When a sheet of WO2F2 (space group Cc) (1 layer) is calculated with r2SCAN+rVV10, the calculated minimum direct band gap is 3.528 eV.
We ran GGA-PBEsol on an Ag7Cu2(100) slab (space group #2) (14.4 Å thick) and found that its ⟨d_NN⟩ is 2.676 Å, its distance between the top and bottom atomic planes of the slab is 13.69 Å and its shortest nearest-neighbor distance is 2.596 Å.